Calculated properties

Task: estimate the DFT (r2SCAN) result for the sodium yttrium scandium sulfide Na₃YSc₂S₆ (space group No. 12).
Answer: cell volume per atom 21.0 Å³/atom